Computed values

| Formula | Space group | Theory | Formation energy [eV per atom] |
|---|---|---|---|
| BiMn2Sb | Pmmn, orthorhombic | r2SCAN | -0.1 |
| HfNCl | P4/nmm | r2SCAN+rVV10 | -2.0 |
| BCdLiS3 | P31, trigonal | r2SCAN | -0.8 |
| AcO3Sc | R-3c, rhombohedral | r2SCAN | -3.8 |
| F4Li2Zn | I-42m, tetragonal | rev-vdW-DF2 | -2.7 |
| CsSn5 | P6/mmm, hexagonal | PBEsol | -0.1 |
| CaCu2NaO4 | Amm2, orthorhombic | rev-vdW-DF2 | -1.5 |
| Ca2NNa | Cmcm, orthorhombic | r2SCAN | -0.6 |